gas-phase dissociation SeMe(OSiMe3)⁺ → Se(OSiMe3)⁺ + CH3
functional: ωB97M-V//ωB97X-D3(BJ)
remark: not checked against measurements
0 K dissociation energy: 2.91 eV

am-Al<sub>2</sub>O<sub>3</sub> with a surface OH concentration of 7.2 per nm², Cl atom (in Cl5Si2; bonded to Si; one of 5 alike) of the adsorbed product of the step O-H* + Si2Cl6 → O-Si(SiCl3)Cl2* + HCl (SiCl3 = trichlorosilyl), surface concentration Γ = 0.90 nm⁻²
functional: HSE06 ΔSCF on r2SCAN+rVV10 geometries
remark: its lab check passed, but had no case like this; one small patch, and a learned potential made the glass; the surface is metastable, as it has a lower form; the product may have lower forms
binding energy E<sub>b</sub> of the chlorine 2p3/2 level with respect to the vacuum level of the surface without adsorbates (calibrated to one measured line): 205.29 eV

otherwise H-covered Si(110), band of the bend of GeH bonded to Ge and two Si (mixed with the wag of AsH2 bonded to Ge; 2 modes per cell) at the reacting site after the step AsH3(g) → AsH2* + H* (at two bonded surface atoms (bare Ge and bare Ge)), 1.3 nm² cell
functional: rev-vdW-DF2
remark: the product may have lower forms
intensity-weighted centroid of the harmonic frequencies: 557 cm^-1

Pb on Sn's site in free-standing monolayer 1T-SnSe2
functional: HSE06
remark: not checked against measurements
E<sub>f</sub>(q=0) relative to fcc Pb and α-Sn: 1.15 eV

dangling bond on a Ga atom back-bonded to two As and one O, near the interface between Al<sub>2</sub>O<sub>3</sub> and GaAs(001) terminated by Ga, 0.8 Å into the GaAs from interface 1, the upper cation-terminated (001) face of GaAs against Al2O3, total charge 0, reaction: among the atoms of Ga• + HF, a step that breaks As-Ga, Al-O and F-H and forms Al-F
functional: RPBE
remark: one path at one site in one model; the start is hardly a minimum; not checked against measurements
energy of the reaction-path starting point relative to the neutral dangling bond and HF at infinite separation: 0.67 eV

β-Si<sub>3</sub>N<sub>4</sub>, Ti<sub>Si</sub>–Al<sub>Si</sub> pair, charge state 0, total spin 1/2, approximate point group C1
functional: PBEsol on HSE06 geometries
integrated spin density summed over all Al sites: 0.00 electrons
integrated spin density summed over all N sites: 1.00 electrons
integrated spin density summed over all Si sites: 0.01 electrons
integrated spin density summed over all Ti sites: 0.00 electrons

zinc-blende GaAs (space group F-43m), V<sub>As</sub>–O<sub>As</sub> pair, total magnetic moment 1 μB for q = -1 and 0 μB for q = -2, metastable configuration at q = -1
functional: HISS + one-dimensional multiphonon theory with HSE06 coupling
remark: one charge is never the lowest (negative U); the same atoms are lower as another defect; one vibration describes it poorly; such values missed their lab check badly, and real capture can be far faster
electron trapping cross-section at room temperature, direct multiphonon mechanism, trap charge -1 before capture: 1.3e-16 cm²

a-In–Ga–Zn–O with cation ratio In:Ga:Zn = 2:3:1, O atom (bonded to 1 In and 2 Ga; 3.81 Å from the defect) at an O vacancy holding one H (charge +1; as H on metal; the missing O was bonded to 1 In and 2 Ga; nearest metals Ga at 1.6 Å, In at 2.5 Å, Ga at 2.8 Å, Ga at 2.8 Å and In at 3.2 Å)
functional: HSE06 on r2SCAN geometries
remark: such values missed their lab check; a learned potential made the glass; includes a lasting rearrangement of the glass
C_Q(¹⁷O): 5.98 MHz

lone Nb adatom at a step of Ir(100) whose edge runs along a close-packed row
functional: PBEsol
remark: the same calculation in r2SCAN+rVV10 missed its lab check on barriers
upper-terrace surface diffusion activation energy, hop mechanism: 1.274 eV
E<sub>a</sub> for hopping along the step foot: 0.967 eV
step-edge crossing barrier for a downward hop, referenced to the adatom at the upper edge: 2.005 eV
Ehrlich–Schwoebel barrier for hopping (step-descent saddle energy minus terrace saddle energy): 0.943 eV
interlayer diffusion barrier by the exchange (push-out) mechanism, from the upper step edge: 1.346 eV
ΔE<sub>ES</sub> for the exchange mechanism, E<sub>TS</sub>(descent) − E<sub>TS</sub>(terrace): 0.284 eV

wurtzite AlN (0001) slab model (space group P63mc, 6 cation layers, no substrate), 2×2 cell, with 1 × (F⁻ added on the positive face and H⁺ added on the negative face) per 33 Å² cell, faces named by its polarization as cut
functional: PBEsol on r2SCAN+rVV10 geometries
remark: not checked against measurements; the film left that phase as it relaxed, and what it became depends on the search
surface excess energy per unit area relative to the parent crystal and gaseous HF at 0 K, averaged over both sides: 1.661 J/m²
formation energy from bulk wurtzite (P63mc) and free HF molecules at 0 K: 288.0 meV per cation

uncoated rutile-phase SnO<sub>2</sub>(110), ordered monolayer of the sulfonic acid C4H10O3S (R-SO3H → RSO3* + H*, R = butyl, H* on a surface anion), packing density 4.66 molecules/nm², 2 per supercell
functional: rev-vdW-DF2
remark: sensitive to the slab's thickness; not every molecule is bonded to the surface
tail gauche bond count: 0 per cell
⟨N<sub>bonds</sub>⟩ (molecule–surface): 1 per molecule
mean d(O_mol–Sn_surf): 2.15 angstrom

monoclinic ZrO<sub>2</sub> (space group P2<sub>1</sub>/c), O<sub>i</sub>–Ti<sub>Zr</sub> pair, charge +1, spin 1/2, about C1 symmetry, nucleus: Ti with 7 O at 1.87 to 2.35 Å, part of the defect, 2.98 Å from the atom with the most spin
functional: DD-PBE0 on HSE06 geometries
Voronoi spin population of the atom: -0.006 electrons

polar orthorhombic (Pca21) Hf0.5Zr0.5O2 with Sr on 3.12% of the cation sites and compensating vacancies on 1.56% of the O sites, (001) film at +2% biaxial strain, one quasi-random Zr16Hf15SrO63 cell, uniform polarization reversal with oxygen crossing the cation planes, through Pbcm
functional: PBEsol
remark: the same calculation in r2SCAN+rVV10 missed its lab check; real films switch at far lower fields
intrinsic switching field from the maximum slope of the energy path, forward: 16.1 MV/cm
intrinsic E<sub>c</sub> from the steepest slope of the path (backward): 16.1 MV/cm

amorphous GaZnO_x (Ga/Zn = 1/1), O atom (bonded to 1 Ga and 3 Zn; 2.86 Å from the defect) at an O vacancy with one H 2.5 Å away (charge -1; as H on metal; the missing O was bonded to 1 Ga and 2 Zn; the metals nearest to the vacant site are Ga at 1.6 Å, Zn at 1.7 Å, Zn at 2.2 Å, Ga at 2.9 Å and Ga at 3.3 Å)
functional: HSE06 on r2SCAN geometries
remark: such values missed their lab check; a learned potential made the glass; metals trap two of the electrons
C_Q(¹⁷O): -2.05 MHz

(101) face of α-cristobalite (SiO<sub>2</sub>) bearing 4.9 single silanols (≡Si–OH) per square nanometre, reaction O-H* + SiCl4 + MeNH2 → O-SiCl3* + MeNH2·HCl (first ligand exchange), simulation cell of area 1.63 nm²
functional: HSE06-D3(BJ)//r2SCAN+rVV10 with a CCSD(T) cluster correction
remark: not checked against measurements
E<sub>ads</sub> of both molecules co-adsorbed before reaction, negative when bound: -1.38 eV
overall reaction energy ΔE (isolated reactants → isolated products): -0.92 eV
energy of the adsorbed products relative to the separated reactants, prior to desorption: -2.55 eV
desorption energy of the gas-phase product: 1.63 eV

gaseous PH(NH2), name: amidohydridophosphorus
functional: G0W0@ωB97X-D3(BJ)//ωB97X-D3(BJ)
remark: not checked against measurements; a structure keeps a stray imaginary mode
electron binding energy of occupied level 7, numbered downward from the highest with degenerate levels taken together: 14.7 eV
electron binding energy of occupied level 8, numbered downward from the highest with degenerate levels taken together: 17.8 eV
electron binding energy of occupied level 9, numbered downward from the highest with degenerate levels taken together: 19.5 eV
electron binding energy of occupied level 10, numbered downward from the highest with degenerate levels taken together: 20.1 eV
electron binding energy of occupied level 11, numbered downward from the highest with degenerate levels taken together: 27.7 eV

amorphous InGaO_x (In/Ga = 1/1), O atom (bonded to 2 In and 2 Ga; 3.45 Å from the defect) at interstitial H (charge -1; as H on metal; nearest metals In at 1.8 Å, Ga at 2.9 Å, Ga at 3.0 Å, Ga at 3.2 Å and Ga at 3.3 Å)
functional: r²SCAN
remark: such values missed their lab check; a learned potential made the glass; usually not the lowest form at this charge
C_Q(¹⁷O): -3.57 MHz
EFG asymmetry parameter η: 0.56

thermal ALD of ZrAl3 on Al-terminated D023-ZrAl3(110) from Zr(N(CH3)2)3Cp, then Al(CH3CH(CH2)CH3)3, doses: 10 Pa for 2 s then 100 Pa for 10 s, with 5 s purges
functional: a mean-field microkinetic model on r2SCAN+rVV10//rev-vdW-DF2 (worse than guessing on published processes)
remark: this model missed its lab check; the model has no sink for the precursor's carbon, so any that stays limits growth; the cycles deposit an excess of the co-reactant's metal, with solid AlN favoured; the co-reactant alone keeps depositing its own metal
net Al gain per ALD cycle at a substrate temperature of 400 °C: 34000 atoms/nm²
net Zr gain per ALD cycle at a substrate temperature of 400 °C: 0.00 atoms/nm²

surface dissociation step CH<sub>3</sub>N(CH<sub>2</sub>)CH<sub>2</sub>CH<sub>2</sub>N(CH<sub>3</sub>)CH<sub>3</sub>* + * → CH<sub>3</sub>N(CH<sub>3</sub>)CH<sub>2</sub>CH<sub>2</sub>N(CH<sub>2</sub>)CH<sub>2</sub>* + H* on Co/Si-terminated CoSi<sub>2</sub>(110)
functional: harmonic transition-state theory on rev-vdW-DF2
remark: this method missed its lab check on barriers; the barrier may be too low, as DFT didn't follow the whole path
decadic logarithm of the forward rate coefficient in s⁻¹ at 200 °C: 2.8
decadic logarithm of the forward rate coefficient in s⁻¹ at 300 °C: 4.6
decadic logarithm of the forward rate coefficient in s⁻¹ at 400 °C: 5.8
300 °C reverse rate constant per site at unit coverages, log10(k/s⁻¹): 5.5

H diffusion along the coincidence interface of Ir(111) with two sheets of graphene, surface cell ratio 13:16, relative rotation 13.9°, residual graphene strain -0.5% / -0.5%
functional: rev-vdW-DF2
remark: the same calculation in r2SCAN missed its lab check; an idealized interface
energy of substitutional H relative to the lowest-energy H configuration there: 1.37 eV
E(H_i) − E(most stable H state there): 0.00 eV

Si–N bond cleavage in Si(OSiH<sub>3</sub>)(NH<sub>2</sub>)<sub>2</sub>-NHSiH<sub>3</sub> (silicon oxynitride cluster model) by H2O in aqueous solution, associative mechanism in pure water, 3 extra explicit H2O, alternative to the lowest-energy path found
functional: r2SCAN-D4/SMD//B3LYP-D4
remark: this method missed its lab check; ωB97M-V's Si-N barriers are far below those from measured etch rates
largest free energy barrier at 25 °C measured from the reactants or any preceding minimum: 67.9 kJ/mol

aqueous cleavage of the Si-O bond of Si(C(CH3)3)(CH3)2-OSiH3 (a cluster model of a silylated oxide or low-k film) by H3PO4, microsolvated by 3 additional H2O, c(etchant) = 1 mol/L, direct path without an adduct
functional: PBE0-D3(BJ)/SMD//B3LYP-D4
remark: this method missed its lab check; the change with temperature is unreliable
log10 of the per-bond transition state theory rate in s⁻¹ at 80 °C in 1 M etchant: -8.5
log10 of the per-bond transition state theory rate in s⁻¹ at 160 °C in 1 M etchant: -6.3

a-InGaZnO<sub>4</sub>, H atom (neighbours Zn at 1.62 Å (which has 3 O), In at 1.91 Å (4 O); nearest O at 2.45 and 2.58 Å) at an O vacancy with one H 4.0 Å away (charge -1; as H on metal; the missing O was bonded to 1 In, 1 Ga and 1 Zn; the metals nearest to the vacant site are Ga at 1.4 Å, In at 1.7 Å, Zn at 2.2 Å, Zn at 3.3 Å and In at 3.5 Å)
functional: LAK on r2SCAN geometries
remark: such values missed their lab check, which had only other elements; a learned potential made the glass; metals trap two of the electrons, and in HSE06 such forms are almost never as stable as charge +1
²H quadrupole coupling constant C_Q: 0.096 MHz
EFG asymmetry parameter η: 0.02

rock-salt MgO, N<sub>O</sub>–B<sub>Mg</sub> pair, charge 0, Cs symmetry, local vibrational mode: the 4th highest of 4, shared by the defect's B and N
functional: r²SCAN
remark: its lab check passed, but had no case like this
harmonic wavenumber ν̃: 774 cm^-1
ν̃_harm (¹⁴N → ¹⁵N at the defect's N): 771 cm^-1
harmonic wavenumber ν̃ after ¹¹B → ¹⁰B isotope substitution of the defect boron atom: 798 cm^-1